First-principles data

- beta-InSe (P63/mmc), Br on Se's site: HSE06 donor level (1+/0) above E_v 1.18 eV, donor level (1+/0) below E_c 0.02 eV
- LiCuO (I4/mmm), Zn on Cu's site, in the growth that favours it most: r2SCAN with HSE06 band edges formation energy in the +1 charge state with the Fermi level at the valence band maximum 0.52 eV, formation energy in the 0 charge state with the Fermi level at the valence band maximum 2.11 eV, formation energy in the -1 charge state with the Fermi level at the valence band maximum 4.08 eV